First-principles data

Q: What does OFR2 give for sulfur on the oxygen site (S_O) in cubic Ra2ScPtO6 in No. 225 (1 out of 24)?
A: The density of states within about 0.4 eV of the Fermi energy is 0.558 states/eV per atom.

Q: What does vdW-DF-cx give for monoclinic Ca3YHf2As6 in No. 12?
A: The density of states within about 0.4 eV of the Fermi energy is 0.292 states/eV per atom.

Task: estimate the r2SCAN+rVV10 result for tetragonal Rb2CaH4 in No. 139.
Answer: hole effective mass (harmonic mean over directions) 1.687 mₑ

Q: What does HSE06 give for a (110)-oriented surface of tetragonal V4CrCo in No. 123 (8.2 Å thick layer)?
A: The calculated electronic band gap is 0.00 eV.

Q: What does PBEsol+DMFT give for a neutral vacant sulfur site (Va_S) (next to 2 Hf and 1 Ti) in monoclinic HfTiS4 in No. 11 (simulation box of 36 atoms) (remark: doubtful: differences from other cells or methods may come from unequal k-meshes, smearings or other settings)?
A: The largest screened d-shell local moment in the paramagnetic phase is 0.253 μB and the max. d-shell μ_inst is 1.446 μB.

Task: estimate the r2SCAN+D4 result for the (100) surface of Cd2Zn3SSe4 in C2 (13.7 Å film).
Answer: IP 5.70 eV

Q: What does MS-PBEl give for monoclinic Hf3ZrIr4Sn4 in No. 6 (remark: doubtful: it includes the strain energy of another functional's geometry)?
A: The ΔEf is -0.59 eV per atom.

Task: estimate the r2SCAN+SOC result for a neutral Pt vacancy (8-fold site) in MgTi2Pt2CuZn2 in P-4m2 (32-atom cell, from the pure elements).
Answer: E_f 3.53 eV

Task: estimate the PBEsol result for a neutral magnesium-on-arsenic antisite (Mg_As) in hexagonal MgRh6SiAs3 in No. 187 (simulation box of 33 atoms).
Answer: density of states within about 0.4 eV of the Fermi energy 0.442 states/eV per atom

As measured, ZnSe (F-43m) has a surface energy of 0.6 J/m² ((110) face, fracture energy, fracture experiments).
Task: estimate the PBEsol result for the (11-20) surface of ZnSe in R3m (6.0 Å film).
Answer: surface energy per unit area 0.40 J m⁻²

Q: What does r2SCAN+rVV10+SOC give for a (10-10)-oriented surface of hexagonal Zr2In in No. 194 (8.7 Å thick layer)?
A: The surface energy per unit area is 2.02 J m⁻².

Task: estimate the WC result for Ta3AlC2 MAX phase.
Answer: density of states within about 0.4 eV of the Fermi energy 0.197 states/eV per atom

Q: What does PBEsol give for a (100)-oriented surface of orthorhombic BeZnS2 in No. 33 (9.3 Å thick layer)?
A: The EA is 3.00 eV.

Task: estimate the EAM (force field) result for MgNi5 in Cmmm.
Answer: bulk elastic modulus 120 GPa

Task: estimate the HSE06 result for gallium on the aluminum site (Ga_Al) (site 1 of 3) in tetragonal Sr2MgIn3Al4 in No. 115 (1 out of 16).
Answer: density of states within about 0.4 eV of the Fermi energy 0.223 states/eV per atom

Task: estimate the PBEsol result for orthorhombic Mg2BiSbN4 in No. 31.
Answer: electron band mass 0.58 mₑ

Task: estimate the rVV10 result for a neutral Se interstitial in W2Se3Te in Pmm2 (24-atom cell, from the pure elements).
Answer: E_f 2.93 eV

Q: What does vdW-DF-cx give for orthorhombic BaCu3O4 in No. 65?
A: The largest atomic spin magnetic moment is 0.009 μB.

Task: estimate the r²SCAN result for monoclinic Cu2HgGeS3Te in No. 8.
Answer: lattice parameter a 8.055 Å, unit-cell edge length b 8.013 Å and c 6.685 Å

Task: estimate the PBEsol result for a neutral vacant tin site (Va_Sn) (next to 1 Ge and 3 Sn) in triclinic Sn5SiGe6 in No. 1 (simulation box of 24 atoms).
Answer: density of states within about 0.4 eV of the Fermi energy 0.275 states/eV per atom

Q: What does MACE-MPA-0 (machine-learned potential) give for rhombohedral Ta6Nb6PdPt3 in No. 146?
A: The cell volume per atom is 17.3 Å3/atom.

Task: estimate the HSE06 result for selenium on the germanium site (Se_Ge) (site 2 of 2) in monoclinic Ag4CdGe2S7 in No. 9 (1 out of 4).
Answer: calculated largest Eg near the Fermi energy 1.684 eV and calculated energy of the lowest unoccupied state relative to the highest occupied state 1.684 eV

Q: What does HSE06 give for tetragonal LaNiGa3 in No. 107?
A: The density of states within about 0.4 eV of the Fermi energy is 0.373 states/eV per atom.

Q: What does r²SCAN give for monoclinic Nb4W3Mo4 in No. 12?
A: The cell volume per atom is 16.4 Å3/atom.

Task: estimate the r²SCAN result for a (11-20)-oriented surface of rhombohedral La2YSc in No. 160 (7.0 Å thick layer).
Answer: vacuum work function 2.81 eV

Task: estimate the BEEF-vdW result for tetragonal BaMgAsH in No. 129.
Answer: bulk elastic modulus 35 GPa

Task: estimate the r²SCAN result for a (010)-oriented surface of monoclinic Be2HgZnSe4 in No. 8 (9.7 Å thick layer).
Answer: IP 5.84 eV

Task: estimate the HSE06 result for tetragonal BaCa2Au2 in No. 139 (remark: doubtful: it includes the strain energy of another functional's geometry).
Answer: ΔEf -0.56 eV per atom

Task: estimate the rVV10 result for a neutral vacant hafnium site (Va_Hf) (site 4 of 4) in trigonal Hf4PtSe6Te4 in No. 156 (simulation box of 45 atoms).
Answer: density of states within about 0.4 eV of the Fermi energy 0.219 states/eV per atom

Q: What does HSE06 give for monoclinic Y4ScGa3C4O4 in No. 6?
A: The calculated electronic band gap is 1.29 eV.

Task: estimate the HSE06 result for the (11-20) surface of InBP2 in R3m (7.3 Å film).
Answer: calculated lowest direct band-gap energy E_dir 1.662 eV

Q: What does r2SCAN+D3(BJ) give for rhenium on the titanium site (Re_Ti) in monoclinic TiS3 in No. 11 (1 out of 8) (remark: doubtful)?
A: The relative change in mean atomic volume is -0.597 %.